Calculated properties

crystal; system; theory; remark; minimum eigenvalue of the elastic dipole tensor P(q = +2), electron chemical potential at the VBM (positive for a defect that expands the host) [eV]; elastic dipole tensor, middle principal component, q = +2, E_F at VBM, positive if the defect expands the lattice [eV]; maximum eigenvalue of the elastic dipole tensor P_ij for q = +2 and E_F = E_VBM (positive = expansive) [eV]
m-hafnium oxide; W interstitial (W_i), ground-state structure at each charge state q; DD-r²SCAN; not checked against measurements; 8.7; 20.5; 23.8